Calculated properties

DFT (r2SCAN) gives RhCuAuIn in Pmmm, orthorhombic an imaginary part of the interband dielectric function at 0.5 eV of 62, an imaginary part of the interband dielectric function at 0.75 eV of 37, an imaginary part of the interband dielectric function at 1 eV of 28, an imaginary part of the interband dielectric function at 1.25 eV of 25, an imaginary part of the interband dielectric function at 1.5 eV of 21 and an imaginary part of the interband dielectric function at 2 eV of 15.
DFT (r2SCAN) gives Sc3MgGa2 in P-3m1 an imaginary part of the interband dielectric function at 3 eV of 12 and an imaginary part of the interband dielectric function at 5 eV of 8.5.
DFT (r2SCAN) gives Ca2MgAg3Zn4 in P-4m2 an imaginary part of the interband dielectric function at 0.5 eV of 97, an imaginary part of the interband dielectric function at 0.75 eV of 41, an imaginary part of the interband dielectric function at 1 eV of 25, an imaginary part of the interband dielectric function at 1.25 eV of 26, an imaginary part of the interband dielectric function at 1.5 eV of 16 and an imaginary part of the interband dielectric function at 2 eV of 6.8.
DFT (r2SCAN) gives LaMgZn$_{2}$ in P6$_{3}$/mmc, hexagonal an imaginary part of the interband dielectric function at 3 eV of 9.0 and an imaginary part of the interband dielectric function at 5 eV of 5.7.
DFT (r2SCAN) gives Mg$_{2}$TaNbN$_{4}$ in P2/m, monoclinic an imaginary part of the interband dielectric function at 3 eV of 7.4 and an imaginary part of the interband dielectric function at 5 eV of 3.2.
DFT (r2SCAN) predicts that Zr3Ga7 in C2/m has an imaginary part of the interband dielectric function at 3 eV of 20 and an imaginary part of the interband dielectric function at 5 eV of 12.
DFT (r2SCAN) predicts that CaIn$_{4}$Ga$_{2}$ in Cmmm, orthorhombic has an imaginary part of the interband dielectric function at 3 eV of 11 and an imaginary part of the interband dielectric function at 5 eV of 2.2.
DFT (r2SCAN) predicts that Ca$_{3}$LaRh$_{8}$ in R3m, rhombohedral has an imaginary part of the interband dielectric function at 0.5 eV of 54, an imaginary part of the interband dielectric function at 0.75 eV of 48, an imaginary part of the interband dielectric function at 1 eV of 53, an imaginary part of the interband dielectric function at 1.25 eV of 55, an imaginary part of the interband dielectric function at 1.5 eV of 45 and an imaginary part of the interband dielectric function at 2 eV of 18.